At the DFT (LDA) level, ZrHg2Sb [I-4m2] (-1.6% biaxial strain in the (001) plane) shows a density of states within about 0.2 eV of the Fermi level of 0.454 states/eV per atom, a mean Fermi velocity of 4.750 10⁵ m/s, an energy relative to the unstrained cell of 5.875 meV/atom and a mean in-plane stress, positive in tension of -3.089 GPa.
According to DFT (LDA), hexagonal Sb2Te [P-3m1] (-3% uniaxial strain along [11-20]) has a density of states within about 0.2 eV of the Fermi level of 0.089 states/eV per atom.
According to DFT (PBEsol), TiTaRe2Mo2 [#44] (at 5 GPa) has a density of states within about 0.2 eV of the Fermi level of 1.097 states/eV per atom.
At the MS-B86bl level, Sc2PdAl4Ge2 [#139] shows a density of states within about 0.2 eV of the Fermi level of 0.357 states/eV per atom.
At the PBEsol+SOC level, Ir8Si [#139] (at the lattice parameters of Ni8Si) shows a density of states within about 0.2 eV of the Fermi level of 0.705 states/eV per atom.
At the DFT (PBEsol) level, hexagonal Mn3Ge [P63/mmc] (+1.5% uniaxial strain along [0001], other dimensions held) shows a density of states within about 0.2 eV of the Fermi level of 1.237 states/eV per atom, a spin polarisation near the Fermi level of 48.16 %, a largest spin moment on one atom of 1.509 μB, an energy relative to the unstrained cell of 2.668 meV/atom and a uniaxial stress, positive in tension of 5.883 GPa. In the lab, unstrained Mn3Ge (hexagonal, P63/mmc) shows an ordered moment of 2 μB (for Mn, neutron diffraction).
At the DFT (r2SCAN) level, Mn3Sn [#225] (remark: not the ground state) shows a density of states within about 0.2 eV of the Fermi level of 0.786 states/eV per atom, a mean Fermi velocity of 3.838 10⁵ m/s, a spin polarisation near the Fermi level of -55.45 %, a largest spin moment on one atom of 3.949 μB and an energy relative to the P63/mmc structure of 110.2 meV/atom. Experiment gives Mn3Sn (phase not stated) an ordered moment of 3 μB (for Mn, approximate, non-collinear 120 degree order).
At the SG4 level, AlNi [#12] shows a density of states within about 0.2 eV of the Fermi level of 0.403 states/eV per atom.
At the MS2 level, Nb4InAlC2 [#187] shows a density of states within about 0.2 eV of the Fermi level of 0.428 states/eV per atom.
At the BEEF-vdW level, Hf2Si [#189] shows a density of states within about 0.2 eV of the Fermi level of 0.432 states/eV per atom, a shear modulus (Hill average) of 87.30 GPa, a Young's modulus (Hill average) of 217.7 GPa, an energy relative to the I4/mcm structure of 77.21 meV/atom, a Poisson's ratio (Hill average) of 0.247 and a longitudinal speed of sound in a polycrystal of 4.812 km/s.
At the SOGGA level, Mg2ZrNi4Ge [#123] shows a density of states within about 0.2 eV of the Fermi level of 0.603 states/eV per atom.
At the BEEF-vdW level, V2Ir [#227] shows a density of states within about 0.2 eV of the Fermi level of 0.545 states/eV per atom.
According to AM05, Pd2B [Pnnm] has a density of states within about 0.2 eV of the Fermi level of 0.279 states/eV per atom.
According to DFT (PBEsol), Ba2LaIrO6 [#12] ((001) plane strained biaxially by -0.5%) has a density of states within about 0.2 eV of the Fermi level of 0.351 states/eV per atom, a spin polarisation near the Fermi level of -90.84 %, a largest spin moment on one atom of 0.838 μB, an energy relative to the unstrained cell of 0.378 meV/atom and a mean in-plane stress, positive in tension of -0.692 GPa.
According to DFT (PBEsol), Zn3MgO [#221] has a density of states within about 0.2 eV of the Fermi level of 0.342 states/eV per atom, an elastic constant C11 of 74.56 GPa, an elastic constant C12 of 81.61 GPa and an elastic constant C44 of 22.38 GPa.
At the r2SCAN+rVV10 level, Pb4HgTe5 [#139] shows a density of states within about 0.2 eV of the Fermi level of 0.143 states/eV per atom.